NbSi2-on-NbSi2(10-12) thermal ALD (Si-terminated starting surface, NbBr5 pulse, then Si2Cl6 pulse, then H2 pulse), doses: 10 Pa for 2 s then 100 Pa for 10 s then 100 Pa for 10 s, with 5 s purges
functional: a mean-field microkinetic model on RPBE//rev-vdW-DF2 (worse than guessing on published processes)
remark: this model missed its lab check; some by-products' volatility is assumed; saturation is unsure, as dense layers rebuild the surface; no growth of NbSi2; that may be false, as this functional puts deposition too far uphill
net Nb growth per cycle (100 °C): -0.14 atoms/nm²
net Si growth per cycle (100 °C): -0.28 atoms/nm²